First-principles data

## emplectite (BiCuS2), (102)-oriented surface, S termination above 2 Cu, from the bulk band edges
HSE06 results
VBM depth below vacuum: 5.42 eV

## TiRuGe [Ima2], (101) surface, ending in RuGe over TiRu
r2SCAN results
work function φ: 4.67 eV

## BaPdS2 [Cmcm], Pm on Pd's site
r2SCAN+rVV10 with HSE06 band edges results
remark: further charges may be stable
number of unpaired spins in the +1 charge state (4f electrons not counted): 0.00
number of unpaired spins in the 0 charge state (4f electrons not counted): 1

## orthorhombic disilicon dinitride oxide, interstitial Ni (Ni_i) diffusion, q = 0
CCSD(T) embedded in RPA+ results
remark: this method missed its lab check
migration barrier along [0 0 1]: 0.61 eV